Calculated properties

[r2SCAN on HSE06 geometries] α-Al2O3 (R-3c), Ga on Al's site, charge -1, spin 1/2, about C3 symmetry, nucleus: Al with 6 O at 1.85 to 1.99 Å, 4.92 Å from the atom with the most spin, mean of 3 alike (remark: this charge is never the stable one): e²qQ/h of ²⁷Al = 2.13 MHz, spin density integrated over the atom's Voronoi cell = 0.001 electrons
[PBEsol on HSE06 geometries] w-aluminum nitride, substitutional carbon on the nitrogen site, charge +2, spin 1/2, about Cs symmetry, nucleus: Al with 4 N at 1.88 to 1.91 Å, 4.96 Å from the atom with the most spin, mean of 2 alike (remark: this charge is never the stable one; the ground state is unsure): e²qQ/h of ²⁷Al = -2.25 MHz, spin density integrated over the atom's Voronoi cell = 0.005 electrons